Computed values

GaNi2Ag (space group P4/mmm), at the lattice parameters of PdNi2Ga | r2SCAN meta-GGA | density of states within about 0.2 eV of the Fermi level: 0.348 states/eV per atom | mean Fermi velocity: 3.394 10⁵ m/s | largest spin moment on one atom: 0.000 μB
BAl2P2As (space group I-4m2) | DFT (PBEsol) | elastic constant C13: 68.26 GPa | elastic constant C33: 183.6 GPa | elastic constant C44: 60.33 GPa | Poisson's ratio (Hill average): 0.268 | Vickers hardness (empirical estimate): 8.091 GPa | longitudinal speed of sound in a polycrystal: 7.373 km/s